Computed values

When the reaction C2H3O2* + N2H4 → AcOH + NHNH2* at a full inhibitor layer of acetic acid (bound by AcOH + OH* → C2H3O2* + H2O; 0.7 per nm²) on SiOCH, modeled as methylated amorphous SiO2 with 2.8 Si-CH3 and 1.4 OH per nm² (1.45 nm² supercell) is calculated with r²SCAN+rVV10 (remark: one patch of a glass that a learned potential made; the slab may have a lower form), the length of the new N-Si bond in the product is 1.68 Å.